Calculated properties

Within r²SCAN, Pr2IrPt3 [R-3m] is found to have a r2SCAN logarithmically averaged phonon energy ħω_log of 10.4 meV, a London magnetic penetration depth of the defect-free crystal from r2SCAN of 60 nm, an intrinsic coherence length ξ0 from r²SCAN of 116 nm, a r2SCAN superconducting gap anisotropy on the Fermi surface of 45 % and a λ⟨ω²⟩ (r2SCAN) of 93 meV². Within r²SCAN, trigonal intermetallic Pd2In3 [P-3m1] is found to have a r2SCAN logarithmically averaged phonon energy ħω_log of 11.3 meV and a λ⟨ω²⟩ (r2SCAN) of 41 meV². Within r²SCAN, cubic scandium cadmium gallium carbide Sc6CdGaC2 [Fm-3m] is found to have a r2SCAN logarithmically averaged phonon energy ħω_log of 20.7 meV, a London magnetic penetration depth of the defect-free crystal from r2SCAN of 112 nm, an intrinsic coherence length ξ0 from r²SCAN of 1115 nm and a λ⟨ω²⟩ (r2SCAN) of 334 meV².